Calculated properties

| Crystal | System | Theory | Remark | lg of the uptake rate on TiN(100) relative to that on Si₃N₄, at 250 °C | lg of the uptake rate on TiN(100) relative to that on Si₃N₄, at 350 °C |
|---|---|---|---|---|---|
| bare TiN(100) compared with a-Si₃N₄ terminated by 4.3 NH₂ and 4.3 NH groups per nm² | initial uptake of bis(cyclopentadienyl)ruthenium after the inhibitor acetic acid (100 Pa; a layer with a one-molecule gap in each cell wherever it stays), precursor at 10 Pa | transition-state theory on optB88-vdW//r²SCAN+rVV10 (no better than guessing on published processes) | r2SCAN+rVV10 missed its lab check on sticking probabilities; first steps on ideal surfaces, not a film's selectivity; one patch of a glass that a learned potential made; the slab has a lower form; this approach missed its lab check on selectivity; uptake on TiN(100) is rough | 19.4 | 16.6 |